Formula  System  Method  Remark  ¹⁷O quadrupole coupling constant [MHz]  net unpaired spin inside the atomic Voronoi polyhedron [electrons]
ferroelectric orthorhombic hafnium oxide  point defect Al_Hf, charge 0, spin 1/2, about C1 symmetry, nucleus: O with 1 Al at 1.98 Å and 2 Hf at 2.04 to 2.15 Å, 2.45 Å from the atom with the most spin  r2SCAN on HSE06 geometries  a lower, rearranged state exists; the electron may be partly the host's own  -1.55  0.138